| Compound | Space group | System | Theory | Remark | Result |
|---|---|---|---|---|---|
| baddeleyite-type hafnium dioxide | - | hydrogen interstitial adjacent to substitutional aluminum on the hafnium site, +1 charge state, S = 1/2, symmetry close to C1 | DD-PBE0 on HSE06 geometries | a lower, rearranged state exists | spin population summed over all Al atoms 0.00 electrons; spin population summed over all H atoms 0.00 electrons; spin population summed over all Hf atoms -0.03 electrons; spin population summed over all O atoms 1.03 electrons |
| β-Si3N4 | P63/m | Al on Si's site next to a vacancy of N, charge -1, spin 1/2, on the N site with 3 Si at a mean 1.73 Å, about Cs symmetry | DD-PBE0 on HSE06 geometries | - | spin population summed over all Al atoms 0.09 electrons; spin population summed over all N atoms 0.29 electrons; spin population summed over all Si atoms 0.62 electrons |
| alpha-aluminium oxide | No. 167 | hydrogen interstitial adjacent to substitutional magnesium on the aluminum site, q = +2, S = 1, approximate C1 symmetry | PBEsol on HSE06 geometries | - | spin population summed over all Al atoms -0.02 electrons; spin population summed over all H atoms 0.00 electrons; spin population summed over all Mg atoms 0.00 electrons; spin population summed over all O atoms 2.02 electrons |
| 2H-aluminium nitride | - | substitutional arsenic on the nitrogen site, net charge +2, S = 1 spin state, roughly Cs-symmetric | HSE06 hybrid DFT | - | spin population summed over all Al atoms 0.26 electrons; spin population summed over all As atoms 0.97 electrons; spin population summed over all N atoms 0.77 electrons |